Task: estimate the r²SCAN result for the recoil ejection of SiCl from the surface of H-capped Si0.5Ge0.5(100)-(2×1) surface (one H per dimer atom) in which 3.3 H per nm² have been exchanged for Cl (kick along the outward normal to the group SiCl as a whole, which has 3 Si-Ge bonds to the surface and whose Si lies 1.93 Å below the highest atom, 1.22 nm² cell at 0 K).
Answer: pre-kick mean Si-Ge bond length to the surface 2.41 Å, d(Si-Cl) within the group, prior to the kick 2.07 Å and total QTAIM charge of the group prior to recoil 0.20 e